Calculated properties

Crystal  Case  Theory  Remark  Result
bare Ru(0001) surface  C atom (bonded to 2 H, O and C) of intact adsorbed EtOH, adsorbed at an areal density of 0.99/nm²  r2SCAN+rVV10  -  minimum bond distance r_min(C–H) 1.09 Å; d_max(C–H) 1.10 Å; bond length d(C-O) 1.45 Å; C–C bond length 1.50 Å; z − z(top heavy atom of the adsorbate-free surface) 3.1 Å
bare TiN(100)  C atom (bonded to 3 H and C) of intact adsorbed MeCHO, coverage 0.86 per nm²  r2SCAN+rVV10  -  minimum bond distance r_min(C–H) 1.09 Å; d_max(C–H) 1.10 Å; C–C bond length 1.51 Å; z − z(top heavy atom of the adsorbate-free surface) 2.9 Å
pristine α-Al₂O₃(0001)  C atom (in C3H8N; bonded to 2 H, N and C) of the adsorbed product of the step Hf(NEtMe)4 → Hf(NEtMe)3* + NEtMe*, adsorbed at an areal density of 0.73/nm²  r2SCAN+rVV10  the product may have lower forms  minimum bond distance r_min(C–H) 1.09 Å; d_max(C–H) 1.11 Å; bond length d(C-N) 1.44 Å; C–C bond length 1.53 Å; z − z(top heavy atom of the adsorbate-free surface) 3.0 Å
bare Rh(111)  C atom (bonded to 3 H and C; one of 2 alike) of intact adsorbed acetone, coverage 1.01 per nm²  r2SCAN+rVV10  -  minimum bond distance r_min(C–H) 1.09 Å; d_max(C–H) 1.10 Å; C–C bond length 1.51 Å; z − z(top heavy atom of the adsorbate-free surface) 2.8 Å